Calculated properties

Task: estimate the result of a mean-field microkinetic model on RPBE//rev-vdW-DF2 (worse than guessing on published processes) for thermal ALD of TiSi2 on Si-terminated C49-TiSi2(021) (axes a < c < b) from TiCpCl3, then Si2H6 (doses: 10 Pa for 2 s then 100 Pa for 10 s, with 5 s purges) (remark: this model missed its lab check; the model has no sink for the precursor's carbon, so any that stays limits growth; no growth of TiSi2; that may be false, as this functional puts deposition too far uphill).
Answer: net growth per cycle (GPC) of Si at 100 °C 0.00 atoms/nm², net growth per cycle (GPC) of Ti at 100 °C 0.00 atoms/nm², net growth per cycle (GPC) of Si at 200 °C 0.00 atoms/nm², net growth per cycle (GPC) of Ti at 200 °C 0.00 atoms/nm², net growth per cycle (GPC) of Si at 300 °C 0.0071 atoms/nm² and net growth per cycle (GPC) of Ti at 300 °C 0.00 atoms/nm²

Q: What does a mean-field microkinetic model on RPBE//rev-vdW-DF2 (worse than guessing on published processes) give for thermal ALD of Ti5Si3 on Si/Ti-terminated Ti5Si3(0001) from Ti(CH3)2Cp2, then Si3H8 (doses: 10 Pa for 2 s then 100 Pa for 10 s, with 5 s purges) (remark: this model missed its lab check; the model has no sink for the precursor's carbon, so any that stays limits growth; no growth of Ti5Si3; that may be false, as this functional puts deposition too far uphill)?
A: The net growth per cycle (GPC) of Si at 100 °C is 0.00 atoms/nm², the net growth per cycle (GPC) of Ti at 100 °C is 0.00 atoms/nm², the net growth per cycle (GPC) of Si at 200 °C is 0.00 atoms/nm², the net growth per cycle (GPC) of Ti at 200 °C is 0.00 atoms/nm², the net growth per cycle (GPC) of Si at 300 °C is 0.00 atoms/nm² and the net growth per cycle (GPC) of Ti at 300 °C is 0.00 atoms/nm².

Q: What does a mean-field microkinetic model on r²SCAN+rVV10//rev-vdW-DF2 (worse than guessing on published processes) give for thermal ALD of ZrSi2 on Si-terminated ZrSi2(021) (axes c < a < b) from ZrI4, then Si2Cl6, then H2 (doses: 10 Pa for 2 s then 100 Pa for 10 s then 100 Pa for 10 s, with 5 s purges) (remark: this model missed its lab check; some by-products' volatility is assumed; no growth of ZrSi2; that may be false, as this functional puts deposition too far uphill)?
A: The net growth per cycle (GPC) of Si at 100 °C is 0.00 atoms/nm², the net growth per cycle (GPC) of Zr at 100 °C is 0.00 atoms/nm², the net growth per cycle (GPC) of Si at 200 °C is 0.00 atoms/nm², the net growth per cycle (GPC) of Zr at 200 °C is 0.00 atoms/nm², the net growth per cycle (GPC) of Si at 300 °C is 0.00 atoms/nm² and the net growth per cycle (GPC) of Zr at 300 °C is 0.00 atoms/nm².